DFT results

Within r²SCAN+D4, cubic titanium disulphide in No. 227 is found to have a magnetization M of 0.00 Bohr magnetons per atom.
Within r²SCAN+rVV10, NaIn2Cl3 in Cmmm is found to have a calculated electronic band gap of 0.86 eV.